Simulation summary

Compound, Symmetry, Method, Mean atomic volume [Å3/atom]
EuRbPS4, P21/m, r2SCAN+rVV10, 25.8